Formula & Case & Theory & Remark & Result \\
\hline
gas-phase dissociation BMe3(PMe3)⁺ → BMe3⁺ + PMe3 & - & ωB97M-V//ωB97X-D3(BJ) & not checked against measurements & ΔE of dissociation at 0 K 2.32 eV \\
OH-terminated GaN(0001) with H$_{2}$O replacing OH on one in four of the top Ga atoms & C atom (in C2H6Al; bonded to 3 H and Al; one of 2 alike) of the adsorbed product of the step O-H* + AlMe3 → O-AlMe2* + CH4, θ = 0.95 nm⁻² & HSE06 ΔSCF on r2SCAN+rVV10 geometries & not checked against measurements; the slab has an unscreened polarization field; the surface is metastable, as it has a lower form; the product may have lower forms & C 1s XPS chemical shift vs. gas-phase Al(CH3)3 (its C bonded to 3 H and Al) -1.53 eV \\
P on Si's site with added H near the interface of HfO2/SiO2 on Si(001) & interface 1 (SiO$_{2}$ on the upper Si(001) face), 2.1 Å into the Si & TASK & one site in one model; shallow levels aren't counted; includes a wider rearrangement of the stack & stable defect charge state q from VBM to CBM of Si 0.00 e \\
monoclinic HfO$_{2}$ & complex formed by O-site C and Hf-site Ta, charge +2, spin 1/2, on the O site with 3 Hf at a mean 2.08 Å, about C1 symmetry, nucleus: C with 1 O at 1.44 Å, 1 Ta at 2.05 Å and 1 Hf at 2.28 Å, part of the defect and with the most spin & PBEsol on HSE06 geometries & - & isotropic HFCC for ¹³C 63.1 MHz; ¹³C anisotropic hyperfine parameter b (A∥ = a + 2b) 55.5 MHz; Voronoi atomic spin population ρ 0.612 electrons \\
single Ga atom on unsupported 1H-phase TaS$_{2}$ monolayer with one substitutional O at an upper-face S site & - & rev-vdW-DF2 & not checked against measurements & energy barrier for penetration through the sheet from above, measured from the landing site 4.42 eV; crossing barrier from the lower face to the upper face, with the landed adatom as initial state 4.37 eV \\
ferroelectric Pca2_1 ZrO$_{2}$(001) film sandwiched between Ti-terminated TiN(111) electrodes under short-circuit conditions & 8 cation planes thick, rock-salt TiN strained to fit the film, abrupt single-domain model, polarization counted from cubic fluorite, with 1 O removed for each outermost cation at its top interface, polarized away from the top interface & PBEsol on r2SCAN+rVV10 geometries & not checked against measurements; a band edge is near the Fermi level in r2SCAN+rVV10, so carriers may spill into the film; electrons in the film probably pin an interface's barrier; a band edge is near the Fermi level in r2SCAN+rVV10, so carriers may spill into the film in the reference capacitor; electrons in the film probably pin an interface's barrier in the reference capacitor & top-interface CBO shift from the stoichiometric-interface value 0.23 eV \\
Ca/1T-TiS$_{2}$ monolayer with one upper-face S monovacancy (one Ca atom, no substrate) & - & r2SCAN+rVV10 & not checked against measurements & energy barrier for penetration through the sheet from above, measured from the landing site 2.17 eV; crossing barrier from the lower face to the upper face, with the landed adatom as initial state 2.69 eV \\
Cs adatom on free-standing 1L 1H-MoSe$_{2}$ with a V_Mo + 3V_Se defect complex of adjacent sites, cut from the upper face & as adsorbed, bottom-side approach & r2SCAN+rVV10 & this method missed its lab check & z (mid-plane of the sheet = 0) -3.37 Å \\
B diffusion along the Σ11 (113)[1-10] symmetric tilt grain boundary in bcc Mo & - & RPBE & the same calculation in r2SCAN missed its lab check & activation enthalpy of diffusion in the [1$\bar{1}$0] direction, including any defect formation enthalpy 1.97 eV; activation enthalpy of diffusion in the [33$\bar{2}$] direction, including any defect formation enthalpy 3.69 eV; minimum activation energy over directions, referenced to bulk diffusion 0.77 eV; ΔQ + E$_{seg}$ for the direction of lowest activation energy, with ΔQ = Q$_{gb}$ − Q$_{bulk}$ -2.68 eV \\
single Al adatom at an A step (with a square microfacet) of Ir(111) & - & transition-state theory on PBEsol with r2SCAN+rVV10's prefactor & the same calculation in r2SCAN+rVV10 missed its lab check on barriers & edge-diffusion jump rate per path along the base of the step at 25 °C 0.084 s⁻¹; edge-diffusion jump rate per path along the base of the step at 100 °C 54 s⁻¹; edge-diffusion jump rate per path along the base of the step at 250 °C 87000 s⁻¹; edge-diffusion jump rate per path along the base of the step at 400 °C 5.3e+06 s⁻¹ \\
Y on W's site beside an adatom of H in free-standing monolayer 2H-WS2 & - & r2SCAN+rVV10 & the same atoms are lower as another defect; not checked against measurements & pair binding energy (neutral defects, isolated defects minus complex) 1.59 eV \\
hydrolytic cleavage of the B–N bond of the BN cluster B(NH$_{2}$)(OH)-NHB(NH$_{2}$)$_{2}$ in aqueous solution & extra explicit H2O: 3, medium: pure water, path: associative, not the lowest found & DLPNO-CCSD(T)/CBS//B3LYP-D4 plus ωB97M-V/SMD solvation & this method missed its lab check & ΔG‡ at 25 °C (maximum rise in G from the reactants or any prior minimum) 100.3 kJ/mol \\